Sn<sub>5</sub>Ge<sub>6</sub>Si<sub>3</sub> (space group R3m), -1.5% biaxial strain in the (0001) plane | GFN1-xTB (tight binding) | volume per atom: 26.2 Å^3/atom
W<sub>2</sub>Mo (space group Fmmm), +0.75% uniaxial strain along [010] | SCAN | near-Fermi-level density of states (DOS, window half-width ≈ 0.2 eV): 0.453 states/eV per atom | mean carrier speed at the Fermi energy: 8.081 10⁵ m/s
TiTaCu<sub>6</sub> (space group Pmm2) | EAM (force field) (remark: doubtful: it relaxed to a cell whose proportions differ from the given one's by over 8%) | volume per atom: 12.9 Å^3/atom
TeMoO<sub>6</sub> (space group P4mm) | DFT-PBEsol (remark: without LO-TO splitting) | highest-frequency Γ mode without LO–TO splitting: 956 cm^-1
ordered Ge<sub>0.75</sub>Si<sub>0.25</sub> (space group Cm) | DFT-PBE | bulk elastic modulus: 67 GPa
HfRuSi (space group P-62m) | DFT (r2SCAN) | near-Fermi-level density of states (DOS, window half-width ≈ 0.2 eV): 0.391 states/eV per atom
tetragonal Hf1 O6 Ru1 Sr2 (space group I4/m, No. 87) | PW91 | near-Fermi-level density of states (DOS, window half-width ≈ 0.2 eV): 0.278 states/eV per atom | spin polarization around the Fermi energy: -98.63 % | largest local spin magnetic moment μ<sub>spin</sub>: 1.331 Bohr magnetons
WZrSe<sub>4</sub> (space group P-6m2), on the lattice of WMoSe4 | PBE+D3(BJ) | near-Fermi-level density of states (DOS, window half-width ≈ 0.2 eV): 0.358 states/eV per atom
ordered TiTaSi<sub>1.5</sub>Ge<sub>0.5</sub> (space group Pmm2) | PET-OMat-S (machine-learned potential) (remark: without LO-TO splitting) | highest-frequency Γ mode without LO–TO splitting: 413 cm^-1
FeCoPtNi (space group Pmmm), at 6 GPa | DFT-PBE | longest Co–neighbour distance in the first coordination sphere: 2.591 angstrom | volumetric strain: -2.711 %
Li<sub>4</sub>AlTaO<sub>6</sub> (space group Amm2), -1.5% biaxial strain in the (100) plane | DFT-PBEsol | hole effective mass m<sub>h</sub>* harmonically averaged over directions: 1.892 m_0 | energy difference ΔE with respect to the unstrained lattice: 2.399 meV atom⁻¹ | mean in-plane stress (negative in compression): -2.103 GPa
GaAlN2 (space group Cm) | r2SCAN+D3(BJ) | calculated direct band gap: 3.600 eV
Hf<sub>3</sub>WSi<sub>2</sub> (space group C2) | optB88-vdW (remark: doubtful: it includes the strain energy of another functional's geometry) | formation enthalpy: -0.51 eV per atom
TiO<sub>2</sub> (space group Pnma) | DFT-PBEsol | ⟨ε<sub>∞</sub>⟩: 4.350; vs measured: TiO2 (rutile, P42/mnm): electronic permittivity = 7.33 (low temperature)
ZrCl<sub>4</sub> (space group P2/c), -2.4% biaxial strain in the (001) plane | PBE+D3(BJ) | energy difference ΔE with respect to the unstrained lattice: 2.964 meV atom⁻¹ | mean in-plane stress (negative in compression): -0.603 GPa
Cs<sub>6</sub>AuCuO<sub>2</sub> (space group P-6m2) | PBE+D3 (remark: doubtful: it includes the strain energy of another functional's geometry) | formation enthalpy: -0.52 eV per atom
ordered Sn<sub>0.5</sub>Si<sub>0.5</sub>O<sub>2</sub> (space group C2), at 4 GPa | r2SCAN+rVV10 | CBM effective mass: 0.52 m_0
LiNbO<sub>2</sub> (space group P6<sub>3</sub>/mmc), +1% biaxial strain in the (0001) plane | GW (G0W0 from PBEsol) | calculated E<sub>gap</sub>: 2.35 eV
Fe<sub>2</sub>InO<sub>4</sub> (space group R-3m), -3% biaxial strain in the (0001) plane | DFT-PBEsol | net magnetic moment μ: 1.26 μB/atom
GeZrO4 (space group P-4m2) | WC (remark: doubtful: it includes the strain energy of another functional's geometry) | formation enthalpy: -2.37 eV per atom
Mo<sub>3</sub>Ru<sub>3</sub>P<sub>2</sub> (space group Pm), at 2 GPa | DFT (r2SCAN) | near-Fermi-level density of states (DOS, window half-width ≈ 0.2 eV): 0.667 states/eV per atom
LaAlO<sub>3</sub> (space group I4/mcm), +3% uniaxial strain along [001] | PBE0@PBE | calculated direct band gap: 5.756 eV; vs measured: unstrained LaAlO3 (perovskite, R-3c): band gap = 5.6 eV
ordered ZnSe<sub>0.5</sub>Te<sub>0.5</sub> (space group R3m) | DFT (r2SCAN) | wavenumber of the lowest-lying optical phonon at the Brillouin zone centre (negative if imaginary): 49.00 cm^-1
WMo7N8 (space group P3m1), -4.5% biaxial strain in the (0001) plane, other dimensions held | DFT-PBE | near-Fermi-level density of states (DOS, window half-width ≈ 0.4 eV): 0.454 states/eV per atom | energy difference ΔE with respect to the unstrained lattice: 109.7 meV atom⁻¹ | mean in-plane stress (negative in compression): -40.39 GPa